Crystal & Space group & System & Theory & Remark & Result \\
\hline
FrNaH$_2$ (francium sodium hydride) & P4/nmm & neutral H$_{i}$, calculated in a cell of 32 atoms & AM05 & doubtful: the cell's symmetry or starting geometry may have kept it from a lower structure & total magnetic moment per cell 1 μB \\
ordered Mg$_{0.75}$Hg$_{0.25}$S & Pmn2$_1$ & Bi$_{Mg}$ (site 2 of 2), 1 of 12 replaced & r²SCAN & - & total magnetic moment per cell 1 μB; largest atomic spin magnetic moment 0.321 μB \\
CaH$_4$O$_4$P$_2$ & C2/c & Cl$_{O}$ (2-fold site), 1 of 16 replaced & optB86b-vdW & - & total magnetic moment per cell 1 μB; largest atomic spin magnetic moment 0.267 μB \\
beta-InSe & - & Al$_{Se}$, 1 of 16 replaced & r2SCAN+D3(BJ) & doubtful: the moment doesn't fit the electron count, so bands are partly filled on this k-mesh & total magnetic moment per cell 0.778 μB; largest atomic spin magnetic moment 0.162 μB \\
ZrRhAs (zirconium rhodium arsenide) & F-43m & neutral Rh$_{i}$, calculated in a cell of 24 atoms & WC & - & total magnetic moment per cell 1 μB; largest atomic spin magnetic moment 0.460 μB \\
AgTaO3 & R-3c & Zr substituting for Ta, 1 in 8 & PBEsol & doubtful & total magnetic moment per cell 0.461 μB; largest atomic spin magnetic moment 0.027 μB \\
TiIrCoSi (titanium iridium cobalt silicide) & F-43m & Mg$_{Ti}$, 25% Mg doping & vdW-DF2 & not the ground state & total magnetic moment per cell 6 μB; largest atomic spin magnetic moment 1.227 μB \\
Y$_5$ScN$_6$ (yttrium scandium nitride) & C2/m & Si$_{N}$ (site 2 of 2), 1 of 24 replaced & r2SCAN+D3(BJ)-ATM & - & total magnetic moment per cell 1 μB; largest atomic spin magnetic moment 0.336 μB \\